At the EAM (force field) level, the (100) Mo3Ti2 surface (space group C2/m) (d_slab = 19.0 Å) shows a γ_surf of 1.69 J m-2. According to DFT (r2SCAN), the (10-10) TaYC2 surface (space group R-3m) (d_slab = 3.8 Å) has a γ_surf of 2.86 J m-2.